Calculations on Ti migration by the interstitial mechanism in RhSi (Pnma) (axes b < a < c) with RPBE on r2SCAN geometries (remark: not checked against measurements) yield a migration energy along [010] of 0.40 eV, a migration energy in the (100) plane of 0.78 eV, a barrier to long-range 3D migration of 1.12 eV and a transition-state solution energy of Ti, highest saddle, vs. elemental bulk Ti of 2.86 eV.